First-principles data

formula & system & theory & remark & result \\
\hline
aqueous cleavage of the Ge-O bond of Ge(GeH3)3-OGeH3 (a cluster model of germanium's native oxide) by H2O2 (keeping its O-O bond) & 3 further explicit waters, etchant at 1 mol/L, direct path with no adduct & r2SCAN-D4/SMD//B3LYP-D4 & this method missed its lab check; the change with temperature is unreliable; rough, as its top isn't a saddle & common logarithm of the transition-state theory (TST) rate per bond per second in 1 molar etchant at 80 °C -4.3 \\
aqueous cleavage of the Si-Si bond of Si(OH)-Si at a corner of a ten-atom silicon cage capped with H, as on a (111) face (a cluster model of silicon), by OH⁻ with N(CH$_{3}$)$_{4}$⁺ & 3 further explicit waters, etchant at 1 mol/L, its parts already together, direct path with no adduct & LC-ωPBE-D3(BJ)/SMD//B3LYP-D4 & this method missed its lab check; the change with temperature is unreliable; a lower path may exist & log10 of the Eyring rate constant per bond (s⁻¹) at 80 °C and 1 M preassociated etchant 1.7 \\
Cl⁻-induced Ti–O bond scission in the TiO$_{2}$ model cluster Ti(OH)$_{3}$-OTi(OH)$_{3}$ in water & 3 further explicit waters, etchant at 1 mol/L, a path on which the metal first binds the new group & LC-ωPBE-D3(BJ)/SMD//B3LYP-D4 & this method missed its lab check; the change with temperature is unreliable; the metal has fewer neighbors than in many solids, so may react far more easily than its film; the metal may hold too few waters; ωB97M-V's barriers on metals are below measured ones; forms with a further bridge, which can be much lower, were left out & common logarithm of the transition-state theory (TST) rate per bond per second in 1 molar etchant at 80 °C 4.2 \\
aqueous cleavage of the Ge-Ge bond of GeH-Ge at a corner of a ten-atom cage cut from germanium and capped with H, as on a (111) face (a cluster model of germanium) by water & 3 further explicit waters, in pure water, direct path with no adduct & LC-ωPBE-D3(BJ)/SMD//B3LYP-D4 & this method missed its lab check; the change with temperature is unreliable; rough, as its top isn't a saddle; ωB97M-V's barriers for Ge and SiGe are far above those from measured etch rates & log10 of the reaction rate per bond in 1/s from the Eyring equation for pure water at 80 °C -16.0; log10 of the reaction rate per bond in 1/s from the Eyring equation for pure water at 160 °C -12.1 \\
aqueous SiF$_{3}$-NHSi(CH$_{3}$)$_{3}$ + HF + H$_{3}$O⁺ reaction (Si–N cleavage, SiCN cluster model) & 3 further explicit waters, etchant at 1 mol/L, its parts already together, associative path & r2SCAN-D4/SMD//B3LYP-D4 & this method missed its lab check; the change with temperature is unreliable; another path, with a much lower barrier, may be taken instead; ωB97M-V's Si-N barriers are far below those from measured etch rates & log10 of the Eyring rate constant per bond (s⁻¹) at 80 °C and 1 M preassociated etchant 2.9 \\
the aqueous cleavage of the Ti-O bond of Ti(OH)3-OTi(OH)3 (a cluster model of TiO2) by acid hydrolysis with H3O⁺ & no further explicit waters, etchant at 1 mol/L, hydrolysis & PBE0-D3(BJ)/SMD//B3LYP-D4 & this method missed its lab check; the change with temperature is unreliable; the metal has fewer neighbors than in many solids, so may react far more easily than its film; the metal may hold too few waters; with so few waters the barrier may be far off; ωB97M-V's barriers on metals are below measured ones; forms with a further bridge, which can be much lower, were left out & common logarithm of the transition-state theory (TST) rate per bond per second in 1 molar etchant at 80 °C 5.4; common logarithm of the transition-state theory (TST) rate per bond per second in 1 molar etchant at 160 °C 6.9 \\
breaking of the Sn–O bond in the SnO$_{2}$ model compound Sn(OH)$_{3}$-OSn(OH)$_{3}$ by ethanoic acid under aqueous conditions & 3 further explicit waters, etchant at 1 mol/L, a path on which the metal first binds the new group & r2SCAN-D4/SMD//B3LYP-D4 & this method missed its lab check; the change with temperature is unreliable; the metal has fewer neighbors than in many solids, so may react far more easily than its film; the metal may hold too few waters; ωB97M-V's barriers on metals are below measured ones; forms with a further bridge, which can be much lower, were left out & common logarithm of the transition-state theory (TST) rate per bond per second in 1 molar etchant at 80 °C 5.5 \\
Si–H bond scission by HF(aq) in the Si(SiH$_{3}$)$_{3}$–H cluster model of Si & 1 further explicit water, etchant at 1 mol/L, direct path with no adduct & LC-ωPBE-D3(BJ)/SMD//B3LYP-D4 & this method missed its lab check; the change with temperature is unreliable & common logarithm of the transition-state theory (TST) rate per bond per second in 1 molar etchant at 80 °C -12.4 \\
the aqueous cleavage of the Si-N bond of Si(OH)3-NHSiH3 (a cluster model of silicon nitride) by OH⁻ & 1 further explicit water, etchant at 1 mol/L, associative path & ωB97M-V/C-PCM//B3LYP-D4 & this method missed its lab check; the change with temperature is unreliable; with so few waters the barrier may be far off; ωB97M-V's Si-N barriers are far below those from measured etch rates & common logarithm of the transition-state theory (TST) rate per bond per second in 1 molar etchant at 80 °C 4.8 \\
aqueous cleavage of the Si-Si bond of Si(NH2)3-SiH3 (a cluster model of silicon-rich nitride) by F⁻ & 3 further explicit waters, etchant at 1 mol/L, associative path & ωB97M-V/C-PCM//B3LYP-D4 & this method missed its lab check; the change with temperature is unreliable & common logarithm of the transition-state theory (TST) rate per bond per second in 1 molar etchant at 80 °C 1.9 \\
the aqueous cleavage of the In-N bond of In(OH)F(H2O)-NHIn(OH)2(H2O) (a cluster model of InN) by acid hydrolysis with H3O⁺ & 3 further explicit waters, etchant at 1 mol/L, hydrolysis & ωB97M-V/C-PCM//B3LYP-D4 & this method missed its lab check; the change with temperature is unreliable; the metal has fewer neighbors than in many solids, so may react far more easily than its film; the metal may hold too few waters; ωB97M-V's barriers on metals are below measured ones; forms with a further bridge, which can be much lower, were left out & common logarithm of the transition-state theory (TST) rate per bond per second in 1 molar etchant at 80 °C -0.3; common logarithm of the transition-state theory (TST) rate per bond per second in 1 molar etchant at 160 °C 1.9 \\
aqueous cleavage of the Si-O bond of Si(CH$_{2}$NH$_{2}$)(OH)$_{2}$-OSiH$_{3}$ (a cluster model of a low-k film or a silane's monolayer) by F⁻ & 3 further explicit waters, etchant at 1 mol/L, associative path & LC-ωPBE-D3(BJ)/SMD//B3LYP-D4 & this method missed its lab check; the change with temperature is unreliable & common logarithm of the transition-state theory (TST) rate per bond per second in 1 molar etchant at 80 °C 1.2 \\
aqueous cleavage of the Si-O bond of Si(OH)3-OB(OH)3⁻ (a cluster model of borosilicate glass) by HF with HCl & 3 further explicit waters, etchant at 1 mol/L, its parts already together, associative path & r2SCAN-D4/SMD//B3LYP-D4 & this method missed its lab check; the change with temperature is unreliable & log10 of the Eyring rate constant per bond (s⁻¹) at 80 °C and 1 M preassociated etchant 6.1 \\
reaction SiH(SiH$_{3}$)$_{2}$-SiH$_{3}$ + HF$_{2}$⁻ (Si-Si cleavage, aqueous, Si cluster model) & 4 further explicit waters, etchant at 1 mol/L, associative path & r2SCAN-D4/SMD//B3LYP-D4 & this method missed its lab check; the change with temperature is unreliable & common logarithm of the transition-state theory (TST) rate per bond per second in 1 molar etchant at 80 °C -5.9 \\
breaking of the Al-N bond in a cluster model of AlN, Al(OH)$_{2}$(H$_{2}$O)-NHAl(OH)$_{2}$(H$_{2}$O), on reaction with HF$_{2}$⁻ in the aqueous phase & 3 further explicit waters, etchant at 1 mol/L, a path on which the metal first binds the new group & PBE0-D3(BJ)/SMD//B3LYP-D4 & this method missed its lab check; the change with temperature is unreliable; the metal has fewer neighbors than in many solids, so may react far more easily than its film; the metal may hold too few waters; ωB97M-V's barriers on metals are below measured ones; forms with a further bridge, which can be much lower, were left out & common logarithm of the transition-state theory (TST) rate per bond per second in 1 molar etchant at 80 °C 6.9 \\
HF$_{2}$⁻/NH$_{4}$⁺ etching of the Ge-H bond of the Ge(SiH$_{3}$)$_{3}$-H cluster (model for SiGe) in water & 3 further explicit waters, etchant at 1 mol/L, its parts already together, direct path with no adduct & LC-ωPBE-D3(BJ)/SMD//B3LYP-D4 & this method missed its lab check; the change with temperature is unreliable; ωB97M-V's barriers for Ge and SiGe are far above those from measured etch rates & log10 of the Eyring rate constant per bond (s⁻¹) at 80 °C and 1 M preassociated etchant -9.1 \\